First-principles data

We ran r2SCAN+rVV10 on a neutral N vacancy in trigonal V₄CP₂N [#164] (periodic cell with 32 atoms) and found that its DOS near E_F (about ±0.4 eV) is 0.502 states/eV per atom.
When orthorhombic CaSnCd₂O₄ [#25] is calculated with SOGGA (remark: doubtful: it relaxed to a cell whose proportions differ from the given one's by over 8%), the formation energy per atom is -1.48 eV per atom.
We ran LDA on a (101̄0) slab of trigonal Li₃LaAs₂ [#164] (film 18.7 angstroms in thickness) (remark: doubtful: it includes the strain energy of another functional's geometry) and found that its E_surf is 1.21 J/m^2.
When V substituting for Sc in wolframite-type ScTaO4 [P2/c] (1 in 4) is calculated with r2SCAN+D3(BJ), the total spin moment per cell is 2 μ_B and the largest atomic spin magnetic moment is 1.647 μ_B.